Simulation summary

We ran DFT-r2SCAN on hexagonal HfBe₅ intermetallic (space group P6/mmm) and found that its rms displacement along one axis at 298 K (Hf) is 0.059 Å and its rms displacement along one axis at 298 K (Be) is 0.075 Å. We ran DFT-r2SCAN on rhombohedral K₂Ge(IO₃)₆ (space group R3̄) and found that its rms displacement along one axis at 298 K (K) is 0.138 Å, its rms displacement along one axis at 298 K (Ge) is 0.089 Å, its rms displacement along one axis at 298 K (I) is 0.091 Å and its rms displacement along one axis at 298 K (O) is 0.121 Å. When hexagonal YPtP (yttrium platinum phosphide) (space group P6̄m2) is calculated with DFT-r2SCAN, the rms displacement along one axis at 298 K (Y) is 0.080 Å, the rms displacement along one axis at 298 K (Pt) is 0.079 Å and the rms displacement along one axis at 298 K (P) is 0.083 Å. We ran DFT-r2SCAN on tetragonal Ag₂SO₄ (space group I4̄2m) and found that its rms displacement along one axis at 298 K (Ag) is 0.164 Å, its rms displacement along one axis at 298 K (S) is 0.138 Å and its rms displacement along one axis at 298 K (O) is 0.188 Å. We ran r²SCAN+rVV10 on trigonal SnB₂O₃F₂ (space group P31m) and found that its rms displacement along one axis at 298 K (Sn) is 0.084 Å, its rms displacement along one axis at 298 K (B) is 0.071 Å, its rms displacement along one axis at 298 K (O) is 0.078 Å and its rms displacement along one axis at 298 K (F) is 0.089 Å. We ran DFT-r2SCAN on rhombohedral beta-CuSCN and found that its rms displacement along one axis at 298 K (Cu) is 0.145 Å, its rms displacement along one axis at 298 K (C) is 0.131 Å, its rms displacement along one axis at 298 K (N) is 0.157 Å and its rms displacement along one axis at 298 K (S) is 0.120 Å. We ran DFT-r2SCAN on PbFCl-type CaHCl (space group P4/nmm) and found that its rms displacement along one axis at 298 K (Ca) is 0.100 Å, its rms displacement along one axis at 298 K (H) is 0.151 Å and its rms displacement along one axis at 298 K (Cl) is 0.108 Å. We ran r²SCAN+U on orthorhombic BaGdFe₂O₅ (barium gadolinium iron oxide) (space group Pmma) and found that its rms displacement along one axis at 298 K (Ba) is 0.091 Å, its rms displacement along one axis at 298 K (Gd) is 0.073 Å, its rms displacement along one axis at 298 K (Fe) is 0.068 Å and its rms displacement along one axis at 298 K (O) is 0.090 Å. We ran DFT-r2SCAN on cubic K₂B₆H₆ (space group Fm3̄m) and found that its rms displacement along one axis at 298 K (K) is 0.160 Å, its rms displacement along one axis at 298 K (B) is 0.152 Å and its rms displacement along one axis at 298 K (H) is 0.233 Å. When orthorhombic ScVCo₂Sb₂ (scandium vanadium cobalt antimonide) (space group Pmn2₁) is calculated with DFT-r2SCAN, the rms displacement along one axis at 298 K (Sc) is 0.069 Å, the rms displacement along one axis at 298 K (V) is 0.067 Å, the rms displacement along one axis at 298 K (Co) is 0.066 Å and the rms displacement along one axis at 298 K (Sb) is 0.064 Å. We ran DFT-r2SCAN on orthorhombic Nb₇B₄C₄ (space group Immm) and found that its rms displacement along one axis at 298 K (Nb) is 0.049 Å, its rms displacement along one axis at 298 K (B) is 0.061 Å and its rms displacement along one axis at 298 K (C) is 0.058 Å. When D019 Co₃Pt is calculated with DFT-r2SCAN, the rms displacement along one axis at 298 K (Co) is 0.065 Å and the rms displacement along one axis at 298 K (Pt) is 0.060 Å. When sodalite-type Li₄Be₃(AsO₄)₃Cl is calculated with DFT-r2SCAN, the rms displacement along one axis at 298 K (Li) is 0.114 Å, the rms displacement along one axis at 298 K (Be) is 0.082 Å, the rms displacement along one axis at 298 K (As) is 0.070 Å, the rms displacement along one axis at 298 K (O) is 0.089 Å and the rms displacement along one axis at 298 K (Cl) is 0.123 Å. We ran DFT-r2SCAN on BaNd2PtO5 (space group P4/mbm) and found that its rms displacement along one axis at 298 K (Ba) is 0.096 Å, its rms displacement along one axis at 298 K (Nd) is 0.066 Å, its rms displacement along one axis at 298 K (Pt) is 0.060 Å and its rms displacement along one axis at 298 K (O) is 0.094 Å. We ran DFT-r2SCAN on rhombohedral Sr₃MgPtO₆ (strontium magnesium platinum oxide) (space group R3̄c) and found that its rms displacement along one axis at 298 K (Sr) is 0.074 Å, its rms displacement along one axis at 298 K (Mg) is 0.076 Å, its rms displacement along one axis at 298 K (Pt) is 0.053 Å and its rms displacement along one axis at 298 K (O) is 0.082 Å. When rhombohedral CuCrSe₂ (copper chromium selenide) (space group R3m) is calculated with DFT-r2SCAN, the rms displacement along one axis at 298 K (Cu) is 0.126 Å, the rms displacement along one axis at 298 K (Cr) is 0.082 Å and the rms displacement along one axis at 298 K (Se) is 0.085 Å. We ran DFT-r2SCAN on monoclinic Na₂CuSbS₃ (space group P2₁/c) and found that its rms displacement along one axis at 298 K (Na) is 0.170 Å, its rms displacement along one axis at 298 K (Cu) is 0.144 Å, its rms displacement along one axis at 298 K (Sb) is 0.110 Å and its rms displacement along one axis at 298 K (S) is 0.126 Å. We ran r²SCAN+rVV10 on Cs2LiLuCl6 (space group Fm-3m) and found that its rms displacement along one axis at 298 K (Cs) is 0.144 Å, its rms displacement along one axis at 298 K (Li) is 0.177 Å, its rms displacement along one axis at 298 K (Lu) is 0.104 Å and its rms displacement along one axis at 298 K (Cl) is 0.142 Å. When tetragonal Ca₂Al(SO₄)₂ClF₂·4H₂O (space group I4/m) is calculated with DFT-r2SCAN, the rms displacement along one axis at 298 K (Ca) is 0.098 Å, the rms displacement along one axis at 298 K (Al) is 0.101 Å, the rms displacement along one axis at 298 K (H) is 0.179 Å, the rms displacement along one axis at 298 K (S) is 0.095 Å, the rms displacement along one axis at 298 K (Cl) is 0.155 Å and the rms displacement along one axis at 298 K (O) is 0.127 Å. We ran DFT-r2SCAN on monoclinic Sr₂Ag(PO₄)₂ (space group C2/m) and found that its rms displacement along one axis at 298 K (Ag) is 0.094 Å, its rms displacement along one axis at 298 K (Sr) is 0.097 Å, its rms displacement along one axis at 298 K (P) is 0.086 Å and its rms displacement along one axis at 298 K (O) is 0.110 Å. We ran DFT-r2SCAN on La2Cu(SeO3)4 (space group P21/c) and found that its rms displacement along one axis at 298 K (La) is 0.091 Å, its rms displacement along one axis at 298 K (Cu) is 0.131 Å, its rms displacement along one axis at 298 K (Se) is 0.110 Å and its rms displacement along one axis at 298 K (O) is 0.141 Å. We ran DFT-r2SCAN on orthorhombic SbO(AsO₄) (space group P2₁2₁2₁) and found that its rms displacement along one axis at 298 K (Sb) is 0.064 Å, its rms displacement along one axis at 298 K (As) is 0.071 Å and its rms displacement along one axis at 298 K (O) is 0.095 Å. We ran r²SCAN+rVV10 on MnPSe4 (space group C2/m) and found that its rms displacement along one axis at 298 K (Mn) is 0.089 Å, its rms displacement along one axis at 298 K (P) is 0.098 Å and its rms displacement along one axis at 298 K (Se) is 0.095 Å. We ran r²SCAN+U on triclinic MnFeTi₂O₆ (manganese iron titanium oxide) (space group P1) and found that its rms displacement along one axis at 298 K (Mn) is 0.078 Å, its rms displacement along one axis at 298 K (Fe) is 0.075 Å, its rms displacement along one axis at 298 K (Ti) is 0.066 Å and its rms displacement along one axis at 298 K (O) is 0.076 Å.